First-principles data

According to MS1, NbSi2C3 (I-4m2) has a formation energy per atom of 0.15 eV/atom.